We ran r2SCAN on Mo3TiN4 (P2/m) ((001)-plane biaxial strain: +1.6%) and found that its volume is 10 Å³ per atom. When SnGeSi6 (P-42m) (+1.5% uniaxial deformation along [110]) is calculated with PW91, the energy relative to the unstrained cell is 2.044 meV/atom and the uniaxial stress, positive in tension is 1.937 GPa. We ran PBEsol on RuNbO4 (I-4m2) and found that its formation energy is -1.8 eV per atom. When Heusler SnFe2Ti ((001)-plane biaxial strain: +0.5%) is calculated with PBEsol (remark: doubtful), the density of states within about 0.2 eV of the Fermi level is 0.142 states/eV per atom.